According to DFT-r2SCAN, the bcc tungsten (110) junction containing 12.3 fluorine atoms per square nanometre at the interface (stack given from the bottom upwards, close-packed rows aligned) (remark: an idealized interface) has a mean Bader charge of the interlayer's F atoms of -0.75 e and a minimum F-W distance of 2.12 Å.
According to r²SCAN+rVV10//rev-vdW-DF2, the surface reaction CH2CCH(ads) + O(ads) → CHCCH(ads) + OH(ads) on Mo(321) (remark: not checked against measurements) has a reaction energy relative to isolated adsorbed species, without coadsorbate interactions of 0.33 eV.
According to r²SCAN + Landauer transport, interstitial F at the asymmetric 52.2° grain boundary (3 -4 0)/(2 -11 10) (Σ75) in fcc Cu (site ranked 57 of 62 from the most stable by a learned potential, 1.04 solute atoms per nm²) (remark: this method missed its lab check on pure metals' clean boundaries; it moved off that site as it relaxed) has an additional specific resistance due to the solute of 0.059 fΩ m², an area-specific resistance of 0.255 fΩ m², an average reflection probability R of 22.9 % and an area-normalised Landauer conductance, G/A of 0.9003 ×10¹⁵ S/m².
At the r²SCAN+rVV10 level, wz-GaN:Sc (16.7 at.% of cations) with Sc in unbroken [0001] columns (supercell of Ga40Sc8N48, σij = 0 for all components) shows an a-axis length of 3.237 Å and a lattice constant c of 5.187 Å.